Computed values

We ran rev-vdW-DF2 on the reaction Rh(EtCp)(cod)* → Rh(EtCp)* + cod* on Rh(111) precovered with 5.7 CO per nm² (1.57 nm² cell, cod: 1,5-cyclooctadiene) (remark: this method missed its lab check on clean surfaces' barriers; the barrier may be too high, as the path starts above the reactants' lowest state; any barrier to entering the layer is left out; DFT didn't follow the whole path) and found that its energy of the transition state relative to the gas-phase reactant is -0.55 eV.
When the reaction AlH3(N(CH3)3)* → AlH2(N(CH3)3)* + H* on Al/Ir-terminated IrAl(110) precovered with 9.8 F per nm² (1.02 nm² cell) is calculated with optB88-vdW//rev-vdW-DF2 (remark: the same calculation in rev-vdW-DF2 missed its lab check on clean surfaces' barriers; the layer has a lower arrangement that the search missed; the surface itself rearranges; counts from the reactant's rearranged layer; the top may be too high, as its layer is in a higher form than the reactant's; the search may have missed a lower arrangement of the layer; may include a further rebuilding of the surface), the energy of the transition state relative to the gas-phase reactant is -4.49 eV.
We ran rev-vdW-DF2 on CH3CH2OH* → CH3CH2O* + H* on Ru(0001) with 1.9 chd per nm² (1.59 nm² cell, chd: 1,3-cyclohexadiene) (remark: this method missed its lab check on clean surfaces' barriers; any barrier to entering the layer is left out) and found that its energy of the transition state relative to the gas-phase reactant is -0.13 eV.
We ran r²SCAN+rVV10//rev-vdW-DF2 on the reaction MoO2I2* → MoO2I* + I* on Mo(321) precovered with 5.4 Si per nm² (1.11 nm² cell) (remark: the same calculation in rev-vdW-DF2 missed its lab check on clean surfaces' barriers) and found that its energy of the transition state relative to the gas-phase reactant is -4.66 eV and its energy of the transition state less that on the clean surface, both relative to the gas is 2.98 eV.
We ran RPBE//rev-vdW-DF2 on the CH3CHCH2* → CH3CHCH* + H* step on the (101) face of Al/Cu-terminated θ-CuAl2 and found that its energy of the transition state relative to the gas-phase reactant is 1.38 eV.
We ran optB88-vdW//rev-vdW-DF2 on the reaction (CH3)2NNH2* → N(CH3)2* + NH2* on Ir(111) precovered with 1.9 hfac per nm² (1.61 nm² cell, hfac: hexafluoroacetylacetonate) (remark: the same calculation in rev-vdW-DF2 missed its lab check on clean surfaces' barriers; any barrier to entering the layer is left out) and found that its energy of the transition state relative to the gas-phase reactant is -2.02 eV.
When the reaction H2* → 2 H* on Si-terminated C54-TiSi2(111) precovered with 17.6 H per nm² (lateral cell area: 1.36 nm²) is calculated with RPBE//rev-vdW-DF2 (remark: the layer has a lower arrangement that the search missed; the barrier may be too high, as the path starts above the reactants' lowest state; the surface itself rearranges; the layer rearranges into a higher form than its reference, and a lower one may exist; the search may have missed a lower arrangement of the layer; may include a further rebuilding of the surface; DFT didn't follow the whole path), the energy of the transition state relative to the gas-phase reactant is 0.70 eV.
We ran RPBE//rev-vdW-DF2 on AlCl3* → AlCl2* + Cl* on Al/Ni-terminated NiAl(110) with 8.5 preadsorbed CO per nm² (lateral cell area: 0.94 nm²) (remark: the barrier may be too high, as the path starts above the reactants' lowest state; the saddle has no imaginary mode on a rigid slab; any barrier to entering the layer is left out) and found that its energy of the transition state relative to the gas-phase reactant is 1.85 eV.
When the elementary step HI* → H* + I* over the silicon-terminated (112) facet of tetragonal WSi2 with oxygen preadsorbed at 14.5 atoms nm⁻² (lateral cell area: 1.24 nm²) is calculated with r²SCAN+rVV10//rev-vdW-DF2 (remark: the same calculation in rev-vdW-DF2 missed its lab check on clean surfaces' barriers; the layer has a lower arrangement that the search missed; the barrier may be too high, as the path starts above the reactants' lowest state; the surface itself rearranges; the layer rearranges into a higher form than its reference, and a lower one may exist; may include a further rebuilding of the surface), the energy of the transition state relative to the gas-phase reactant is 1.66 eV.
We ran RPBE//rev-vdW-DF2 on the reaction Ni(iPr-amd)2* → Ni(CH3CH(CH3)NC(CH2)NCH(CH3)CH3)(iPr-amd)* + H* on Ni/Si-terminated NiSi(111) precovered with 3.9 CH3 per nm² (1.54 nm² cell, iPr-amd: N,N'-diisopropylacetamidinate) (remark: the surface itself rearranges; the layer rearranges into a higher form than its reference, and a lower one may exist) and found that its energy of the transition state relative to the gas-phase reactant is 5.07 eV.
We ran rev-vdW-DF2 on Co(CO)3(NO)(ads) → Co(CO)2(NO)(ads) + CO(ads) on the Si-terminated (111) surface of CoSi2 at a CO precoverage of 3.6 nm⁻² (lateral cell area: 1.12 nm²) (remark: this method missed its lab check on clean surfaces' barriers; any barrier to entering the layer is left out) and found that its energy of the transition state relative to the gas-phase reactant is -0.07 eV.
We ran optB88-vdW//rev-vdW-DF2 on the reaction Ti(N(CH3)2)2Cl2* → Ti(CH3NCH2)(N(CH3)2)Cl2* + H* on Al-terminated γ-TiAl(110) precovered with 3.7 CH3CH(CH2)CH3 per nm² (lateral cell area: 1.37 nm²) (remark: the same calculation in rev-vdW-DF2 missed its lab check on clean surfaces' barriers; the barrier may be too high, as the path starts above the reactants' lowest state; the surface itself rearranges; the layer rearranges into a higher form than its reference, and a lower one may exist; may include a further rebuilding of the surface) and found that its energy of the transition state relative to the gas-phase reactant is 1.17 eV.
When the dissociation of adsorbed SiH3CH3 into adsorbed SiH2CH3 and adsorbed H on the Si-terminated (011) surface of PtSi (b < a < c setting) precovered with 5.1 F per nm² (lateral cell area: 1.58 nm²) is calculated with RPBE//rev-vdW-DF2 (remark: any barrier to entering the layer is left out), the energy of the transition state relative to the gas-phase reactant is 0.82 eV.
We ran RPBE//rev-vdW-DF2 on the surface reaction MoF6* → MoF5* + F* on silicon-terminated Mo3Si(110) precovered with 3.0 N(CH3)2/nm² (lateral cell area: 1.35 nm²) (remark: the layer rearranges into a higher form than its reference, and a lower one may exist; any barrier to entering the layer is left out) and found that its energy of the transition state relative to the gas-phase reactant is 0.15 eV.
We ran optB88-vdW//rev-vdW-DF2 on AlCl3* → AlCl2* + Cl* on a RhAl(110) slab (Al/Rh-terminated) with a preadsorbed Cl coverage of 5.9 nm⁻² (lateral cell area: 1.01 nm²) (remark: the same calculation in rev-vdW-DF2 missed its lab check on clean surfaces' barriers; the saddle has no imaginary mode on a rigid slab; the layer rearranges into a higher form than its reference, and a lower one may exist; any barrier to entering the layer is left out) and found that its energy of the transition state relative to the gas-phase reactant is -0.62 eV.
When the reaction AlCl3* → AlCl2* + Cl* on Al-terminated Al3Ti(110) precovered with 15.0 F per nm² (1.4 nm² cell) is calculated with r²SCAN+rVV10//rev-vdW-DF2 (remark: the same calculation in rev-vdW-DF2 missed its lab check on clean surfaces' barriers; the saddle has no imaginary mode on a rigid slab; the surface itself rearranges; counts from the reactant's rearranged layer; may include a further rebuilding of the surface; any barrier to entering the layer is left out), the energy of the transition state relative to the gas-phase reactant is -0.47 eV.